Computed values

Q: What does PBEsol on rescaled r2SCAN geometries give for a free-standing 1.43 nm thick (112) film of Pt2Si (I4/mmm) (7 atomic layers, 300 K, current along [11-1]) (remark: not checked against measurements)?
A: The ballistic conductance per width is 11.0 G₀/nm, the ballistic conductance per cross-sectional area is 0.598 ×10¹⁵ S/m², the ratio to the bulk's ballistic conductance per area is 0.736 and the ratio to the bulk's conductivity (at the same constant relaxation time) is 0.562.